Computed values

the cubic magnesium aluminate (100)/cubic palladium (100) interface was studied in r2SCAN+rVV10 (remark: this method missed its lab check), where its static dielectric constant ε_⊥ of the film perpendicular to its plane equals 7.96.
Within HSE, F-43m InP(100) on P-4m2 InGaAs2(001) [zincblende (100)], fit 4 (remark: not checked against measurements) is found to have a ΔE_v (InP relative to InGaAs2) of -0.46 eV and a ΔE_c (InP relative to InGaAs2) of 0.34 eV.